Relaxed structures from a DFT study of interstitial C near the interface of nitrided SiO2 on 4H-SiC(11-20)

They can include metastable forms and reference structures, such as a clean host or a free molecule. Learned potentials proposed many of the starting structures, and made any amorphous part.

A periodic cell (C69H4N12O60Si107, charge -2), relaxed in HSE06:
252
Lattice="10.6618 0 0 0 10.0772 0 0.2082 1.0451 27.3764" pbc="T T T"
Si 2.656 0.228 0.606
C 2.713 2.164 0.567
Si 7.984 0.406 0.742
Si 0.984 2.885 0.665
Si 6.346 2.852 0.733
Si 9.969 5.4 0.699
Si 6.229 7.922 0.726
Si 4.636 5.328 0.816
Si 0.951 7.865 0.816
C 6.355 9.71 0.753
N 6.248 4.625 0.911
N 0.886 4.658 0.88
N 4.675 7.08 0.949
N 10.033 7.146 0.936
N 1.026 9.62 0.885
N 7.938 2.159 0.978
Si 5.429 0.272 2.144
Si 3.614 2.751 2.146
C 8.961 4.678 2.149
C 3.644 9.683 2.14
Si 0.101 0.257 2.192
C 0.07 2.144 2.18
C 5.385 2.162 2.224
Si 8.955 2.78 2.215
C 3.614 4.66 2.248
Si 1.852 5.287 2.207
Si 7.189 5.3 2.203
C 1.906 7.17 2.249
C 7.235 7.177 2.177
Si 3.682 7.787 2.216
Si 8.995 7.82 2.201
C 9.006 9.714 2.175
Si 2.758 0.24 3.703
Si 8.084 0.258 3.726
C 2.734 2.138 3.731
Si 0.959 2.763 3.726
Si 6.287 2.772 3.739
Si 9.85 5.298 3.727
Si 6.326 7.824 3.727
C 8.082 2.162 3.784
C 0.962 4.659 3.765
C 6.305 4.67 3.774
Si 4.518 5.288 3.765
C 4.544 7.191 3.788
C 9.863 7.197 3.773
Si 0.987 7.812 3.765
C 0.976 9.702 3.766
C 6.302 9.711 3.76
Si 0.083 0.253 5.281
Si 5.418 0.252 5.269
C 0.074 2.147 5.29
C 5.402 2.148 5.294
Si 3.625 2.763 5.262
Si 8.959 2.772 5.292
C 3.627 4.654 5.307
C 8.961 4.663 5.285
Si 1.852 5.286 5.284
Si 7.186 5.296 5.284
C 1.869 7.183 5.307
C 7.199 7.19 5.29
Si 3.646 7.814 5.29
Si 8.971 7.815 5.286
C 3.638 9.701 5.28
C 8.969 9.702 5.29
C 2.735 2.146 6.825
C 8.065 2.148 6.841
Si 0.96 2.768 6.812
Si 6.288 2.772 6.811
C 0.96 4.657 6.832
C 6.293 4.662 6.834
Si 4.517 5.289 6.821
Si 9.85 5.292 6.81
C 4.527 7.185 6.842
C 9.858 7.186 6.833
Si 0.972 7.809 6.819
Si 6.302 7.813 6.807
C 0.967 9.697 6.839
C 6.297 9.7 6.829
Si 2.743 10.33 6.806
Si 8.073 10.331 6.811
Si 8.965 7.808 8.348
Si 5.404 10.331 8.342
C 0.066 2.143 8.363
C 5.394 2.148 8.356
Si 3.619 2.769 8.352
Si 8.951 2.768 8.361
C 3.623 4.658 8.366
C 8.955 4.657 8.361
Si 1.848 5.288 8.351
Si 7.181 5.292 8.351
C 1.859 7.183 8.361
C 7.19 7.185 8.353
Si 3.634 7.81 8.358
C 3.626 9.699 8.364
C 8.961 9.697 8.364
Si 0.074 10.327 8.364
C 2.723 2.143 9.909
C 8.053 2.144 9.909
Si 0.944 2.761 9.892
Si 6.277 2.771 9.878
C 0.951 4.651 9.894
C 6.286 4.66 9.896
Si 4.512 5.29 9.886
Si 9.838 5.283 9.887
C 4.527 7.187 9.907
C 9.856 7.178 9.889
Si 0.971 7.803 9.881
Si 6.302 7.809 9.873
C 0.961 9.693 9.925
C 6.292 9.697 9.883
Si 2.737 10.325 9.896
Si 8.069 10.327 9.887
C 10.711 2.135 11.433
C 5.39 2.155 11.416
Si 3.601 2.771 11.44
Si 8.927 2.752 11.448
C 8.933 4.647 11.437
C 3.629 4.664 11.427
Si 1.843 5.274 11.414
Si 7.161 5.292 11.424
C 1.863 7.182 11.409
C 7.191 7.189 11.41
Si 3.644 7.806 11.438
Si 8.977 7.806 11.41
C 3.622 9.703 11.45
C 8.951 9.698 11.436
Si 5.409 10.33 11.4
Si 10.727 10.315 11.465
Si 9.849 5.289 12.937
C 9.9 7.176 12.943
C 6.303 9.698 12.944
C 2.67 2.148 13.022
C 8.024 2.131 13.029
Si 0.894 2.724 12.992
Si 6.254 2.773 12.965
C 0.935 4.628 12.962
C 6.271 4.665 13.006
Si 4.486 5.294 12.979
C 4.564 7.177 13.011
Si 1.005 7.794 12.953
Si 6.33 7.802 12.958
Si 2.711 10.341 12.985
Si 8.08 10.303 12.993
C 0.956 9.683 13.074
N 5.225 2.142 14.246
N 2.019 7.108 14.219
N 10.578 2.008 14.31
N 3.493 4.628 14.292
N 7.335 7.142 14.256
N 9.015 9.582 14.335
Si 3.642 2.877 14.444
Si 1.884 5.375 14.386
Si 7.243 5.387 14.446
Si 8.945 7.82 14.411
Si 5.346 10.455 14.353
Si 8.998 2.772 14.514
C 8.999 4.674 14.523
Si 3.588 7.825 14.463
C 3.649 9.69 14.463
Si 10.6 10.334 14.557
H 3.144 10.049 15.368
O 6.312 10.077 15.582
O 0.917 5.166 15.704
O 9.648 7.116 15.723
H 8.424 2.283 15.786
O 6.449 4.959 15.791
Si 9.979 5.506 15.887
O 4.139 7.328 15.909
O 3.12 2.529 15.965
O 0.417 9.917 16.091
O 4.122 4.674 17.098
Si 5.702 5.047 17.201
Si 6.337 9.987 17.163
Si 3.295 3.317 17.387
O 9.516 5.056 17.365
Si 4.579 7.583 17.438
O 5.067 9.111 17.631
O 7.692 9.287 17.613
O 6.365 1.396 17.736
Si 0.488 9.951 17.73
O 5.786 6.554 17.76
O 1.866 3.56 18.066
O 0.408 1.413 18.171
O 6.365 3.978 18.203
O 1.879 9.348 18.287
O 4.18 2.49 18.465
O 3.377 7.294 18.472
O 10.004 9.144 18.553
Si 5.785 2.549 18.677
Si 0.914 2.668 19.033
Si 9.802 5.011 18.954
Si 8.46 9.254 19.029
O 0.366 6.012 19.307
O 10.252 3.521 19.383
Si 2.669 8.436 19.374
O 8.527 5.489 19.825
O 7.839 8.007 19.83
O 8.205 10.579 19.928
O 3.846 9.252 20.097
O 6.247 2.31 20.179
O 1.754 2.244 20.332
O 1.717 7.814 20.524
Si 0.577 6.705 20.761
Si 8.335 6.802 20.785
Si 7.126 1.181 20.94
O 9.817 7.316 21.242
O 6.076 10.108 21.382
Si 4.489 9.781 21.481
O 3.736 1.094 21.754
Si 2.334 1.878 21.793
O 0.915 5.591 21.885
O 7.354 6.538 22.014
O 7.924 1.938 22.107
O 1.208 0.945 22.493
O 9.337 4.237 22.45
O 4.247 8.654 22.594
O 2.644 3.181 22.692
O 6.788 4.176 22.919
Si 8.129 3.278 23.009
Si 10.593 5.062 23.08
Si 6.721 5.744 23.337
O 5.226 6.361 23.539
Si 4.907 7.923 23.884
O 10.181 6.314 23.985
O 0.665 4.062 24.061
O 6.366 8.545 24.092
Si 1.038 10.794 24.098
Si 2.098 3.376 24.221
O 10.143 10.796 24.431
O 8.535 2.802 24.498
O 7.697 5.957 24.614
O 1.841 9.49 24.552
O 1.797 1.926 24.848
O 8.867 8.242 24.995
O 7.586 10.521 24.952
Si 9.079 6.648 25.112
Si 8.875 1.374 25.189
O 2.984 4.211 25.2
O 3.985 8.248 25.168
Si 7.431 8.95 25.22
O 5.509 4.227 25.426
Si 2.82 9.173 25.814
H 5.782 2.302 26.368
Si 4.101 4.197 26.397
C 5.713 3.366 26.584
O 9.538 6.163 26.587
O 3.351 10.494 26.623
O 6.97 8.417 26.657
O 9.143 1.361 26.765
H 0.386 3.637 26.84
O 1.879 8.361 26.841
O 4.072 5.767 26.92

A periodic cell (C137H8N24O120Si214, charge +2), relaxed in HSE06:
503
Lattice="10.6618 10.0772 0 -10.6618 10.0772 0 0.2082 1.0451 27.3764" pbc="T T T"
Si 2.642 10.248 0.613
Si -8.028 10.251 0.593
C -7.949 12.222 0.568
C 2.725 12.208 0.585
Si 0.931 2.883 0.656
Si -0.717 5.371 0.682
Si -4.486 7.729 0.731
Si 6.199 7.84 0.72
C -4.353 9.639 0.692
C 6.304 9.706 0.718
Si -2.578 9.994 0.683
Si 8.019 10.492 0.736
N -2.789 12.529 0.672
Si 0.979 12.981 0.659
Si -0.682 15.512 0.696
Si 4.53 5.354 0.789
Si 0.946 7.838 0.783
Si 6.263 12.926 0.8
Si -4.587 13.066 0.777
Si 4.577 15.336 0.8
Si 0.952 17.939 0.792
N -4.457 4.601 0.918
N 0.87 4.645 0.868
N -6.052 7.013 0.929
N -0.649 7.13 0.909
N 4.612 7.082 0.922
N -9.646 9.618 0.87
N 1.006 9.607 0.866
N 7.848 12.236 0.932
N 0.88 14.731 0.881
N -4.497 14.759 0.911
N -0.634 17.24 0.932
C 0.039 2.133 2.149
C -1.727 4.668 2.138
C -7.026 9.666 2.12
C 3.617 9.673 2.146
C -1.719 14.789 2.147
Si 0.079 0.248 2.187
Si -1.755 2.776 2.196
C 3.575 4.654 2.23
Si -3.502 5.261 2.222
Si 1.804 5.275 2.222
C -3.452 7.154 2.168
C 1.876 7.157 2.234
C 7.208 7.191 2.164
Si -1.659 7.714 2.223
Si -7.014 7.752 2.228
Si 3.644 7.775 2.234
C -1.664 9.656 2.182
C 8.966 9.714 2.168
Si -5.276 10.327 2.204
Si 0.114 10.304 2.196
Si 5.38 10.348 2.218
C -5.28 12.221 2.226
C 0.064 12.206 2.153
Si -7.097 12.834 2.198
Si 3.586 12.821 2.223
C 3.578 14.715 2.243
Si -3.509 15.401 2.225
Si 1.828 15.363 2.23
C 1.881 17.241 2.24
Si -1.676 17.9 2.202
C 5.346 12.227 2.263
Si -1.602 12.964 2.357
Si 0.92 2.753 3.733
Si -0.838 5.265 3.747
Si 6.3 7.813 3.749
C -9.714 9.697 3.747
C -4.369 9.692 3.72
C 6.288 9.699 3.74
Si -7.934 10.3 3.716
Si -2.597 10.309 3.745
Si 2.729 10.3 3.732
Si 8.071 10.334 3.747
C -7.954 12.199 3.723
C -2.602 12.221 3.708
C 2.7 12.198 3.745
C 0.937 4.644 3.761
C -4.378 4.659 3.776
Si 4.487 5.288 3.776
C -6.139 7.178 3.776
C -0.817 7.169 3.778
C 4.521 7.184 3.776
Si -4.362 7.787 3.751
Si 0.969 7.79 3.773
C 0.944 9.688 3.756
C 8.063 12.233 3.764
Si 0.95 12.846 3.768
Si 6.271 12.843 3.781
Si -4.393 12.865 3.77
C -4.377 14.746 3.762
C 0.937 14.734 3.766
Si -0.824 15.404 3.766
Si 4.497 15.351 3.78
C -0.825 17.286 3.767
Si 0.967 17.886 3.772
Si 0.065 0.245 5.294
C 0.056 2.137 5.279
Si -1.721 2.761 5.303
C 3.607 4.644 5.293
C -1.722 4.65 5.284
Si -3.495 5.281 5.306
Si 1.828 5.275 5.299
C -3.481 7.179 5.281
C 1.848 7.172 5.296
C 7.179 7.184 5.28
Si -7.037 7.8 5.304
Si -1.709 7.795 5.305
Si 3.625 7.801 5.307
C -7.041 9.69 5.262
C -1.713 9.692 5.271
C 3.617 9.689 5.274
C 8.949 9.698 5.284
Si -5.267 10.318 5.279
Si 0.066 10.318 5.299
Si 5.397 10.321 5.287
C -5.273 12.215 5.275
C 0.05 12.214 5.282
C 5.382 12.214 5.299
Si -7.06 12.834 5.28
Si 3.607 12.833 5.297
Si -1.711 12.851 5.307
C -1.723 14.734 5.276
C 3.606 14.722 5.301
Si -3.498 15.373 5.305
Si 1.835 15.361 5.307
C 1.848 17.255 5.296
Si -1.71 17.892 5.304
Si 0.943 2.76 6.824
C 0.944 4.648 6.826
C -4.386 4.653 6.832
Si -0.829 5.281 6.828
Si 4.498 5.282 6.835
C -6.153 7.177 6.831
C -0.821 7.177 6.825
C 4.509 7.176 6.832
Si -4.38 7.8 6.823
Si 0.955 7.798 6.832
Si 6.283 7.805 6.824
C -9.711 9.69 6.828
C -4.381 9.69 6.806
C 0.949 9.688 6.829
C 6.28 9.691 6.817
Si -7.937 10.32 6.819
Si -2.607 10.32 6.822
Si 2.725 10.32 6.826
Si 8.057 10.325 6.829
C -7.941 12.213 6.815
C -2.615 12.215 6.812
C 2.716 12.213 6.825
C 8.05 12.217 6.833
Si -4.392 12.845 6.825
Si 0.945 12.84 6.835
Si 6.273 12.841 6.835
C -4.386 14.73 6.824
C 0.942 14.727 6.828
Si -0.828 15.365 6.832
Si 4.501 15.357 6.839
C -0.822 17.256 6.824
Si 0.954 17.879 6.832
C -3.486 7.177 8.344
C 7.176 7.177 8.345
Si -5.274 10.322 8.35
C -5.28 12.216 8.344
C 0.054 2.135 8.354
Si -1.722 2.76 8.373
C -1.721 4.649 8.357
C 3.608 4.65 8.358
Si -3.494 5.284 8.367
Si 1.833 5.28 8.365
C 1.845 7.175 8.352
Si -7.044 7.801 8.37
Si -1.712 7.799 8.361
Si 3.618 7.801 8.371
C -7.049 9.691 8.352
C -1.715 9.69 8.35
C 3.612 9.691 8.358
C 8.948 9.689 8.357
Si 0.06 10.319 8.377
Si 5.389 10.323 8.355
C 0.051 12.212 8.356
C 5.38 12.216 8.355
Si -7.056 12.839 8.365
Si -1.722 12.839 8.369
Si 3.606 12.839 8.373
C -1.723 14.725 8.354
C 3.607 14.727 8.362
Si -3.496 15.363 8.365
Si 1.834 15.359 8.368
C 1.844 17.252 8.352
Si -1.712 17.878 8.362
Si 0.061 20.397 8.376
Si 0.934 2.755 9.901
C 0.94 4.644 9.891
C -4.387 4.653 9.893
Si -0.835 5.276 9.9
Si 4.501 5.283 9.896
C -6.147 7.179 9.898
C -0.818 7.172 9.882
C 4.515 7.179 9.899
Si -4.373 7.802 9.883
Si 0.959 7.796 9.89
Si 6.29 7.803 9.884
C -9.711 9.686 9.916
C -4.381 9.69 9.87
C 0.949 9.686 9.917
C 6.281 9.69 9.876
Si -7.937 10.318 9.906
Si -2.605 10.32 9.896
Si 2.725 10.318 9.91
Si 8.058 10.321 9.9
C -7.948 12.213 9.902
C -2.619 12.214 9.896
C 2.712 12.213 9.908
C 8.044 12.214 9.904
Si -4.395 12.843 9.885
Si 0.934 12.832 9.905
Si 6.268 12.842 9.892
C -4.388 14.73 9.89
C 0.939 14.721 9.892
Si -0.836 15.354 9.901
Si 4.502 15.36 9.898
C -0.818 17.248 9.883
Si 0.959 17.874 9.891
C 0.042 2.128 11.428
C -1.737 4.641 11.436
C 3.62 4.657 11.423
Si -3.509 5.287 11.434
Si 1.835 5.268 11.424
C -3.479 7.183 11.403
C 1.855 7.175 11.403
C 7.183 7.183 11.404
Si -7.027 7.799 11.444
Si -1.694 7.8 11.418
Si 3.635 7.799 11.446
C -7.047 9.696 11.443
C -1.719 9.692 11.428
C 3.614 9.696 11.446
C 8.944 9.692 11.432
Si -5.262 10.325 11.405
Si 5.401 10.325 11.41
C -5.28 12.225 11.407
C 0.041 12.206 11.429
C 5.382 12.225 11.413
Si -7.069 12.843 11.449
C -1.738 14.717 11.435
C 3.62 14.734 11.426
Si 1.835 15.345 11.425
Si -3.509 15.364 11.432
C 1.855 17.251 11.403
Si -1.694 17.877 11.419
Si -1.741 2.746 11.458
Si 0.057 10.309 11.473
Si -1.741 12.824 11.454
Si 3.593 12.842 11.454
Si 0.058 20.386 11.472
Si -0.816 5.284 12.947
C -0.768 7.171 12.939
C -4.365 9.693 12.936
C 6.298 9.693 12.942
Si -0.817 15.361 12.948
C -0.767 17.247 12.94
Si 0.89 2.72 12.997
C 0.931 4.624 12.96
Si 4.482 5.29 12.985
C -6.104 7.172 13.001
C 4.558 7.172 13.003
Si -4.339 7.797 12.962
Si 0.999 7.789 12.959
Si 6.324 7.798 12.963
Si -7.955 10.337 12.991
Si -2.589 10.299 12.999
Si 2.707 10.338 12.994
Si 8.074 10.299 13.002
C -7.996 12.221 13.02
C -2.643 12.204 13.023
C 2.665 12.222 13.026
C 8.02 12.204 13.027
Si -4.411 12.848 12.965
Si 0.89 12.797 12.999
Si 6.251 12.847 12.97
C -4.395 14.738 13.002
C 0.93 14.7 12.961
C 6.266 14.738 13.005
Si 4.482 15.367 12.987
Si 1 17.866 12.959
C 0.953 9.678 13.066
C 0.953 19.754 13.065
N 2.019 7.104 14.214
N -5.442 12.217 14.231
N 5.221 12.216 14.237
N 2.019 17.181 14.214
N -0.089 2.001 14.302
N 3.489 4.625 14.289
N -3.332 7.137 14.251
N -1.649 9.577 14.327
N 9.014 9.577 14.329
N -0.091 12.079 14.303
N 3.489 14.701 14.292
N -3.331 17.214 14.251
Si 1.882 5.372 14.391
Si -1.723 7.816 14.416
Si -5.316 10.457 14.354
Si 5.347 10.456 14.361
Si -7.02 12.952 14.45
Si 1.883 15.449 14.393
Si -1.722 17.893 14.417
Si -1.667 2.767 14.521
C -1.662 4.669 14.528
Si -3.417 5.382 14.452
Si -7.072 7.822 14.464
Si 3.589 7.822 14.466
C -7.011 9.687 14.462
C 3.65 9.687 14.465
Si -1.669 12.844 14.519
Si 3.643 12.951 14.456
C -1.663 14.746 14.531
Si -3.418 15.459 14.451
Si -0.064 10.33 14.554
Si -0.063 20.407 14.553
H -7.519 10.044 15.367
H 3.142 10.043 15.371
O -4.323 10.116 15.567
O 6.336 10.112 15.578
O 0.917 5.161 15.704
O -1.017 7.112 15.723
O 0.918 15.238 15.706
O -1.017 17.188 15.724
O -4.198 4.94 15.793
H -2.25 12.347 15.783
H 8.418 12.35 15.788
O -4.204 15.02 15.79
Si -0.681 5.505 15.896
O -6.492 7.319 15.891
O 4.166 7.321 15.895
Si -0.679 15.583 15.9
O -7.521 12.601 15.973
O 3.147 12.599 15.98
O 0.435 9.906 16.072
O 0.437 19.979 16.069
O 4.148 4.676 17.101
Si -4.286 10.006 17.148
O 4.154 14.751 17.105
Si 6.371 10.005 17.161
Si -4.935 15.127 17.208
Si 5.733 15.124 17.212
O -1.124 5.064 17.387
Si -6.04 7.589 17.415
Si 4.616 7.589 17.42
Si -7.334 13.395 17.391
Si 3.334 13.394 17.398
O -1.112 15.149 17.396
O -5.548 9.115 17.602
O 5.107 9.115 17.612
O -2.919 9.311 17.582
O 7.736 9.311 17.601
Si 0.52 9.965 17.707
Si 0.519 20.044 17.704
O -4.839 6.56 17.753
O 5.818 6.561 17.754
O -4.258 11.479 17.759
O 6.401 11.479 17.768
O 0.393 1.437 18.114
O 1.897 3.567 18.066
O 0.398 11.51 18.127
O 1.901 13.642 18.069
O -4.264 14.07 18.22
O 6.402 14.07 18.228
O -8.731 9.415 18.265
O 1.931 9.41 18.268
O 3.412 17.404 18.449
O 3.406 7.32 18.453
O -0.607 9.147 18.547
O -6.449 12.574 18.477
O 4.217 12.579 18.492
O -0.607 19.23 18.55
Si -4.844 12.639 18.683
Si 5.823 12.64 18.698
Si 0.934 2.659 18.994
Si -0.804 5.016 18.966
Si -2.156 9.269 18.994
Si 8.509 9.276 19.009
Si 0.941 12.735 19.001
Si -0.788 15.096 18.975
O 0.416 6.031 19.31
Si -7.93 8.493 19.33
Si 2.723 8.483 19.336
O 0.438 16.102 19.326
O -0.355 3.531 19.413
O -0.349 13.608 19.419
O -2.78 8.015 19.796
O -2.765 18.095 19.813
O -2.061 5.482 19.884
O -2.424 10.576 19.923
O 8.247 10.581 19.942
O -2.042 15.563 19.898
O -6.731 9.299 20.051
O 3.919 9.279 20.069
O -4.379 12.405 20.196
O 6.294 12.405 20.209
O -8.876 12.24 20.273
O 1.795 12.249 20.282
O 1.767 7.885 20.5
O 1.787 17.968 20.501
Si 0.64 6.766 20.734
Si 0.665 16.846 20.745
Si -2.246 6.845 20.755
Si -2.221 16.928 20.767
Si -3.48 11.281 20.927
Si 7.183 11.275 20.948
O -0.781 7.371 21.236
O -0.756 17.451 21.244
O 6.122 10.143 21.441
Si -6.119 9.777 21.457
Si 4.544 9.763 21.467
O -4.538 10.159 21.451
Si -8.329 11.907 21.734
Si 2.341 11.902 21.74
O -6.943 11.106 21.826
O 3.723 11.097 21.832
O 1.014 5.689 21.893
O 1.044 15.779 21.913
O -3.217 6.602 22.019
O -3.181 16.678 22.039
O -2.615 12.05 22.07
O 8.02 12.026 22.12
O -6.373 8.588 22.527
O 4.306 8.582 22.55
O 1.167 11.037 22.468
O -9.497 11.051 22.475
O -1.028 4.113 22.625
O -8.016 13.236 22.614
O 2.645 13.217 22.642
O -0.981 14.197 22.675
O 6.965 14.281 22.944
Si -2.334 13.339 23.004
Si 8.289 13.342 23.024
O -3.651 14.287 22.985
Si 0.143 5.134 23.138
Si 0.19 15.234 23.174
Si -3.848 5.782 23.274
Si -3.804 15.872 23.303
O -5.385 6.295 23.543
O 5.326 6.311 23.579
Si -5.757 7.867 23.82
Si 4.951 7.887 23.845
O -0.499 6.339 23.978
O -0.454 16.447 24.003
O -4.298 8.5 24.058
O 6.4 8.54 24.069
Si -9.648 10.843 24.066
Si 1.037 10.816 24.054
Si 2.287 3.385 24.166
O 1.144 4.498 24.225
Si 2.302 13.447 24.2
O 1.206 14.611 24.258
O -0.508 10.613 24.443
O -8.784 9.577 24.538
O 1.946 9.586 24.523
O 10.131 10.742 24.452
O -2.07 12.753 24.506
O 8.562 12.868 24.558
O -2.999 5.974 24.659
O -2.948 16.068 24.683
O -8.987 12.119 24.817
O 1.599 12.126 24.821
O -3.118 10.457 25.048
O 7.554 10.534 25.047
Si -1.582 6.618 25.112
O -6.675 8.22 25.125
O -1.794 8.22 25.07
Si -1.767 11.313 25.119
O 3.581 13.785 25.116
O -7.115 13.881 25.08
Si -1.549 16.764 25.115
O -1.774 18.357 25.058
O 4.028 8.226 25.153
Si -3.258 8.862 25.192
Si 7.43 8.947 25.209
Si 8.885 11.428 25.197
Si -7.826 9.172 25.764
Si 2.87 9.175 25.776
O -1.139 6.109 26.589
O -3.766 8.367 26.64
O 6.909 8.411 26.64
O -7.27 10.489 26.617
O 3.393 10.497 26.632
Si -6.703 14.126 26.603
Si 4.045 14.058 26.628
O -1.115 16.268 26.607
H 0.409 3.62 26.792
O 1.894 8.384 26.803
O -1.501 11.326 26.757
O 9.164 11.426 26.787
O -5.129 13.616 26.811
H 0.386 13.703 26.832
O 1.895 18.455 26.818
O 4.068 5.666 26.865
O 5.593 13.545 26.852
O 4.106 15.682 26.866
C -2.055 13.824 26.988
H -4.62 11.02 27.141
H 5.977 11.098 27.202
